DFT results

Within PBEsol on HSE06 geometries, a molybdenum dopant on a titanium site in rutile (titania) (charge +1, spin 1/2, about Cs symmetry, nucleus: Mo with 6 O at 1.79 to 2.09 Å, part of the defect and with the most spin) (remark: its structure isn't quite that of the measured centre) is found to have a Voronoi spin population of the atom of 0.613 electrons.
The band of the O-H stretch of hydrogen-bonded OH bonded to two Hf (the 3rd highest in wavenumber of 3 such; one mode per cell) at the reacting site after the step O-H* + TiCl4 → O-TiCl3* + HCl on hydroxylated monoclinic HfO2(-111) slab carrying 2.3 bridging and 2.3 terminal OH groups per square nanometer (simulation cell of 1.3 nm²) was studied in r2SCAN+rVV10 (remark: such values missed their lab check in r2SCAN+rVV10; the product may have lower forms; rough for a hydrogen-bonded group), where its 0→1 transition wavenumber (Morse oscillator estimate) equals 2762 cm⁻¹.
one Pt adatom on 4% biaxially tensile-strained free-standing monolayer 1H-MoS2 with two S vacancies, one on each face, as near as they can be (transition-state structure for through-plane migration across the sheet) was studied in r2SCAN+rVV10 (remark: the spin state depends on the k-mesh), where its site-projected moment of Pt (Hirshfeld scheme) equals 0.19 μ_B and its total spin moment of the cell equals 0.0 μ_B.
The N-P pair (interstitial N and P on Ru's site) in Ru (space group P63/mmc) (96-site supercell, 3.50 Å apart, sharing 1 host neighbour, N beside 6 Ru) was studied in PBEsol on rescaled r2SCAN geometries (remark: not checked against measurements; the interaction reaches far, so further shells and periodic images may matter), where its E_bind (> 0 attractive, < 0 repulsive) equals 0.113 eV.